Within DFT-HSE06, a neutral bismuth vacancy defect in a sheet of calcium bismuth sulfide (CaBi2S4) (28-atom supercell) is found to have a height difference Δz between the highest and lowest atoms of 10.57 Å.

Within DFT-PBEsol, a neutral phosphorus vacancy defect (site 6 of 7) in indium gallium aluminum phosphide (InGa2Al4P7) (Imm2) (28-atom supercell, referenced to the pure elements) is found to have an energy of formation of 2.9 eV.